Calculated properties

Ta4Mo (space group R-3m); r²SCAN; volume: 17.5 Å^3/atom
Fe3CoMn2 (space group P4/mmm); GGA-PBEsol (remark: doubtful); volume: 10.3 Å^3/atom
W2TiMoTe8 (space group P3m1); rVV10; volume: 27.0 Å^3/atom
CdGeIn4O8 (space group R3m); r²SCAN; volume: 13.8 Å^3/atom
SrAg6F8 (space group R-3), ε_[1-100] = +3%, uniaxial; PET-MAD-S 1.6 (machine-learned potential); volume: 15.6 Å^3/atom
Pb2SnSeS2 (space group C2/c); MACE-MPA-0 (machine-learned potential); volume: 27.5 Å^3/atom
AlP (space group P4_2/mnm); TM; volume: 21.2 Å^3/atom
MgZn2P2 (space group P-3m1); r²SCAN50; volume: 17.2 Å^3/atom
ordered Rb0.5K0.5AuSe0.5S0.5 (space group Amm2); GGA-PBEsol; volume: 29.5 Å^3/atom
ordered Ta0.5Nb1.5CN (space group P3m1); optB86b-vdW; volume: 11.3 Å^3/atom
ordered CaAl0.5Ga0.5TaO5 (space group C2); r²SCAN; volume: 12.8 Å^3/atom
Sc3FeRh2 (space group P4/mmm); TM; volume: 15.9 Å^3/atom